Calculated properties

At the r²SCAN level, Cu2In [Cmcm] (+1.5% biaxial strain parallel to (001)) shows a lowest optical phonon frequency at Γ (imaginary shown as negative) of 68.35 cm-1.

According to HSE06, Ga4AsPSb2 [I-4] has a mass density of 5.217 g cm⁻³, an avg. NN distance r_NN of 2.465 Å, a cell parameter a of 5.859 Å, a lattice constant c of 11.65 Å, a mean bond length at the As site for 4-fold coordination of 2.473 Å and a mean bond length at the P site for 4-fold coordination of 2.394 Å.

According to r²SCAN, ScMn2Si2 [I4/mmm] has an average DOS within approximately ±0.2 eV of the Fermi level of 0.539 states/eV per atom, a degree of spin polarisation around E_F of -21.80 % and a maximum local spin moment of 2.360 μ_B.

At the LDA level, tau-MnAl [P4/mmm] (+1% uniaxial strain along [100]) (remark: without LO-TO splitting) shows a top zone-centre optical mode of 364 cm-1.

At the r²SCAN level, Y3Bi5O4 [C2] shows an E_f of -1.61 eV/atom.

At the LDA level, SnPb5C4Ge2 [P1] shows an atomic volume of 20.2 Å^3/atom.

According to MACE-MPA-0 (machine-learned potential), TiNbSi2 [Immm] has a bulk modulus B_0 of 166 GPa.

According to r²SCAN, TiPt2Ag [I4/mmm] has a ρ(300 K) of 10.5 μΩ cm.

According to r²SCAN, ordered In0.75Al0.25As [I-42m] has an atomic volume of 26.9 Å^3/atom.

At the MACE-MPA-0+D3(BJ) (machine-learned potential) level, CaPbSO6 [P312] (remark: without LO-TO splitting) shows a top zone-centre optical mode of 639 cm-1.

At the r²SCAN level, Ga2SbTeSe3 [Cm] shows a mass density of 5.276 g cm⁻³, an avg. NN distance r_NN of 2.519 Å, a cell parameter a of 10.67 Å, a lattice constant b of 6.458 Å, a lattice constant c of 7.617 Å and a ∠(a, c) of the conventional cell of 131.4 °.

According to HSE06, Ca2Mg2Se3S [Amm2] has a mass density of 3.320 g cm⁻³, an avg. NN distance r_NN of 2.596 Å, a cell parameter a of 5.750 Å, a lattice constant b of 4.236 Å, a lattice constant c of 16.34 Å and a mean bond length at the S site for 5-fold coordination of 2.730 Å.